Calculated properties

| Formula | Case | Functional | Remark | Work function Φ [eV] |
|---|---|---|---|---|
| Sn2WCrS8 | ultrathin sheet, isotropic in-plane strain of +1.5% | GGA-PBEsol | doubtful | 3.89 |
| Mn2P2S3Te3 | ultrathin sheet, isotropic in-plane strain of +1% | GGA-PBE | doubtful | 4.89 |
| HfSnS2Se2 | ultrathin sheet | LDA | doubtful | 6.19 |
| MoReS2Se2 | ultrathin sheet, +3% in-plane uniaxial strain perpendicular to the shortest lattice vector | PBE+SOC | doubtful | 4.81 |